| compound | symmetry | functional | lattice constant a [Å] | lattice constant b [Å] | lattice constant c [Å] | density [g/cm³] | mean distance to the nearest neighbour [Å] | β of the conventional cell [°] |
|---|---|---|---|---|---|---|---|---|
| monoclinic S2 Se2 Sn1 Ti1 | P2/m | PBE+D3(BJ) | 5.690 | 3.573 | 6.452 | 4.922 | 2.526 | 91.78 |